First-principles data

1. baddeleyite-type hafnium oxide, S_O–S_O center, charge 0, on the O site with 3 Hf at 2.04 to 2.14 Å: DFT (r2SCAN) net Bader charge of one hafnium atom located 3.0 Å from the centre of the defect 2.58 e, net Bader charge of one oxygen atom located 3.4 Å from the centre of the defect -1.30 e, net Bader charge of one oxygen atom located 3.7 Å from the centre of the defect -1.33 e, q_Bader(O) for one atom 3.8 Å from the defect center (lower of 2 distinct values at this distance) -1.36 e, mean net Bader charge of 2 oxygen atoms located 3.8 Å from the center of the defect (algebraically higher of 2 site types there) -1.29 e, net Bader charge of one hafnium atom located 3.9 Å from the centre of the defect 2.55 e